Q: What does r2SCAN+rVV10 give for an inhibitor layer of imidazole (bound by imidazole → imidazole*) on amorphous SiO2 with 4.1 OH per nm² (1.45 nm² cell, 0.7 molecules per nm²) (remark: one patch of a glass that a learned potential made; the slab has a lower form; this layer may not form)?
A: The fractional coverage based on van der Waals radii is 0.19, the maximum opening diameter is 10.4 Å and the mean height of the topmost atoms of the molecules above the surface is 0.5 Å.

Task: estimate the r2SCAN+rVV10 result for an inhibitor layer of (dimethylamino)trimethylsilane (bound by SiMe3(NMe2) + H* → SiC3H9* + C2H7N) on amorphous Al$_2$O$_3$ with 7.2 OH per 100 Å² of surface (0.9 molecules per nm² in a 1.11 nm² surface cell) (remark: one patch of a glass that a learned potential made; the slab has a lower form).
Answer: fractional coverage based on van der Waals radii 0.26, maximum opening diameter 8.4 Å and mean height of the topmost atoms of the molecules above the surface 3.8 Å

Q: What does r2SCAN+rVV10 give for an inhibitor layer of trimethylamine (bound by NMe3 → C3H8N* + ½ H2) on bare Mo(110) surface (0.7 molecules per nm² in a 1.54 nm² surface cell) (remark: its electronic state is in doubt)?
A: The fractional coverage based on van der Waals radii is 0.18, the maximum opening diameter is 9.2 Å and the mean height of the topmost atoms of the molecules above the surface is 4.1 Å.

Q: What does r2SCAN+rVV10 give for an inhibitor layer of (dimethylamino)trimethylsilane (bound by SiMe3(NMe2) + H* → SiC3H9* + C2H7N) on amorphous MoO3 with 4.1 OH per nm² (a model of molybdenum's native oxide) (1.46 nm² cell, 0.7 molecules per nm²) (remark: one patch of a glass that a learned potential made)?
A: The fractional coverage based on van der Waals radii is 0.20, the maximum opening diameter is 8.4 Å and the mean height of the topmost atoms of the molecules above the surface is 2.8 Å.

Q: What does r2SCAN+rVV10 give for an inhibitor layer of 2,2,6,6-tetramethyl-3,5-heptanedione (enol) (bound by Hthd → C11H19O2* + ½ H2) on bare W(110) surface (0.7 molecules per nm² in a 1.48 nm² surface cell) (remark: this form may be reached only by further steps)?
A: The fractional coverage based on van der Waals radii is 0.37, the maximum opening diameter is 7.0 Å and the mean height of the topmost atoms of the molecules above the surface is 5.3 Å.

Task: estimate the r2SCAN+rVV10 result for an inhibitor layer of ethanol (bound by EtOH → C2H5O* + H*, opening a bond of the surface) on H-terminated Si(100)-(2×1), one H per surface dimer atom (0.8 molecules per nm² in a 1.18 nm² surface cell) (remark: this layer may not form).
Answer: fractional coverage based on van der Waals radii 0.16, maximum opening diameter 9.7 Å and mean height of the topmost atoms of the molecules above the surface 4.6 Å

Q: What does r2SCAN+rVV10 give for an inhibitor layer of acetylacetone (enol) (bound by Hacac + OH* → C5H7O2* + H2O) on Cu2O(100) with 5.6 bridging OH per nm² (a model of copper's native oxide) (1.43 nm² cell, 0.7 molecules per nm²)?
A: The fractional coverage based on van der Waals radii is 0.22, the maximum opening diameter is 9.3 Å and the mean height of the topmost atoms of the molecules above the surface is 3.6 Å.

Q: What does r2SCAN+rVV10 give for an inhibitor layer of pyrrole (bound by pyrrole → C4H4N* + ½ H2) on bare Cu(111) surface (0.7 molecules per nm² in a 1.48 nm² surface cell)?
A: The fractional coverage based on van der Waals radii is 0.19, the maximum opening diameter is 8.8 Å and the mean height of the topmost atoms of the molecules above the surface is 2.6 Å.

Task: estimate the r2SCAN+rVV10 result for an inhibitor layer of acetic acid (bound by AcOH → C2H3O2* + H*) on bare C54-phase TiSi$_2$(001) (0.6 molecules per nm² in a 1.57 nm² surface cell) (remark: the slab has a lower form).
Answer: fractional coverage based on van der Waals radii 0.15, maximum opening diameter 8.4 Å and mean height of the topmost atoms of the molecules above the surface 3.6 Å

Task: estimate the r2SCAN+rVV10 result for an inhibitor layer of butylphosphonic acid (bound by BuPO3H2 → PC4H10O3* + ½ H2) on bare TiN(100) slab (0.6 molecules per nm² in a 1.78 nm² surface cell) (remark: its electronic state is in doubt).
Answer: fractional coverage based on van der Waals radii 0.22, maximum opening diameter 10.3 Å and mean height of the topmost atoms of the molecules above the surface 4.8 Å

Q: What does r2SCAN+rVV10 give for an inhibitor layer of butanethiol (bound by BuSH + OH* → C4H9S* + H2O) on hydroxylated m-ZrO$_2$($\bar{1}$11) with 4.5 × 10¹⁴ bridging OH/cm² (0.8 molecules per nm² in a 1.33 nm² surface cell)?
A: The fractional coverage based on van der Waals radii is 0.26, the maximum opening diameter is 8.0 Å and the mean height of the topmost atoms of the molecules above the surface is 3.7 Å.

Task: estimate the r2SCAN+rVV10 result for an inhibitor layer of CF3C2H4SH (bound by CF3C2H4SH → C3H4SF3* + ½ H2) on bare Ru(0001) surface (0.6 molecules per nm² in a 1.57 nm² surface cell).
Answer: fractional coverage based on van der Waals radii 0.15, maximum opening diameter 10.0 Å and mean height of the topmost atoms of the molecules above the surface 5.8 Å

Q: What does r2SCAN+rVV10 give for an inhibitor layer of ethanol (bound by EtOH → C2H5O* + ½ H2) on bare Co(0001) surface (0.7 molecules per nm² in a 1.47 nm² surface cell)?
A: The fractional coverage based on van der Waals radii is 0.12, the maximum opening diameter is 9.9 Å and the mean height of the topmost atoms of the molecules above the surface is 4.5 Å.

Task: estimate the r2SCAN+rVV10 result for an inhibitor layer of aniline (bound by aniline + OH* → C6H6N* + H2O) on amorphous WO$_3$ with 4.1 OH/nm² (model of the native oxide on W) (0.7 molecules per nm² in a 1.46 nm² surface cell) (remark: one patch of a glass that a learned potential made; this layer may not form).
Answer: fractional coverage based on van der Waals radii 0.19, maximum opening diameter 9.1 Å and mean height of the topmost atoms of the molecules above the surface 4.1 Å

Task: estimate the r2SCAN+rVV10 result for an inhibitor layer of HCOOH (bound by HCOOH + OH* → CHO2* + H2O) on amorphous HfO$_2$ with 6.7 OH per 100 Å² of surface (0.8 molecules per nm² in a 1.19 nm² surface cell) (remark: one patch of a glass that a learned potential made).
Answer: fractional coverage based on van der Waals radii 0.12, maximum opening diameter 10.2 Å and mean height of the topmost atoms of the molecules above the surface 2.9 Å

Task: estimate the r2SCAN+rVV10 result for an inhibitor layer of (dimethylamino)trimethylsilane (bound by SiMe3(NMe2) + H* → SiC3H9* + C2H7N) on H-terminated Ge(100)-(2×1), one H per surface dimer atom (0.8 molecules per nm² in a 1.28 nm² surface cell) (remark: this layer may not form).
Answer: fractional coverage based on van der Waals radii 0.24, maximum opening diameter 8.8 Å and mean height of the topmost atoms of the molecules above the surface 4.6 Å